Calculated properties

At the RPBE//rev-vdW-DF2 level, SiFI(a) → SiF(a) + I(a) on the Si-terminated (111) face of NiSi2 (remark: no saddle, as the path falls straight to the products; the top lies below the separated reactants or products) shows an energy of the highest point on the proposed path relative to the adsorbed reactant of -0.01 eV.